DFT results

At the PBE level, cubic BTO shows a maximum zone-centre vibrational frequency of the computational cell of 716.9 cm-1.

At the PBE level, Pb4Se3S (Pm-3m) shows a maximum zone-centre vibrational frequency of the computational cell of 87.70 cm-1.

According to PET-MAD-S 1.6 (machine-learned potential), orthorhombic K₂FCl (Pma2) has a maximum zone-centre vibrational frequency of the computational cell of 229.7 cm-1.

At the PBE+D3(BJ) level, orthorhombic Bi₂O₂BrCl (Imma) shows a maximum zone-centre vibrational frequency of the computational cell of 481.6 cm-1 and a mixing enthalpy with respect to P4/nmm BiOBr and P4/nmm BiOCl of 5.079 meV/atom.

According to PBE, Na2AuAs (Cmcm) has a maximum zone-centre vibrational frequency of the computational cell of 222.6 cm-1.

According to PBEsol, Pb2AlTaO6 (Fm-3m) has a maximum zone-centre vibrational frequency of the computational cell of 826.1 cm-1, a ν_H of 0.279, a speed of sound (longitudinal, polycrystalline) of 5.664 km s⁻¹, an isotropic aggregate V_S of 3.136 km s⁻¹ and a Debye characteristic temperature from elastic data of 454.3 K.

According to SevenNet-0 (machine-learned potential), GaSc3SeTe5 (Pm) has a maximum zone-centre vibrational frequency of the computational cell of 214.2 cm-1.

According to PET-OMat-S (machine-learned potential), hexagonal AuCoTh (P6₃/mmc) has a maximum zone-centre vibrational frequency of the computational cell of 194.7 cm-1.